Computed values

Formula	Symmetry	Case	Theory	Remark	Result	measured
TaNb3C2N2	Pmm2	-1.5% biaxial strain in the (100) plane	MACE-MPA-0 (machine-learned potential)	-	cell volume per atom 11 Å3/atom	-
NaBa2LaTi4O12	P4/mmm	-	PBE	without LO-TO splitting	maximum zone-center phonon frequency (no LO-TO splitting) 784 1/cm	-
TaNbO5	P21/m	[001], [010] shear strain component = +2.25%	PBEsol	-	electron effective mass m* 0.58 m_0	-
TaNbSi2	R-3m	on the lattice of TaMoSi2	r2SCAN	-	mean density of states in a window of roughly ±0.2 eV centred on EF 0.557 states/eV per atom; ⟨vF⟩ 5.451 10⁵ m/s	-
SnBi2Sb2Te7	P-3m1	at a pressure of 1 GPa	HSE06@PBE	doubtful: the step to a band edge, which was taken from another method's bands, may not hold here	computed smallest direct gap 0.241 eV	-
NaTlO	P63mc	(0001) biaxial strain, ε = +1%	LDA	-	electron effective mass m* 0.25 m_0	-
Si3C2Ge	P3m1	at 6 GPa	PBE	-	computed band-gap energy 0.0 eV	-
Ge	-	-	LDA	-	polycrystalline shear modulus in the Voigt-Reuss-Hill approximation 47.33 GPa; Young's modulus (Voigt–Reuss–Hill average) 115.0 GPa; C11 113.6 GPa; C12 44.05 GPa; C44 58.16 GPa; isotropic Poisson ratio (VRH) 0.215	shear modulus = 54.6 GPa, Young's modulus = 138 GPa, C11 = 128.53 GPa (single crystal, 293 K, high purity), C12 = 48.3 GPa (single crystal, 298 K), C44 = 66.7 GPa (cubic, single crystal), Poisson's ratio = 0.27 (diamond, 300 K)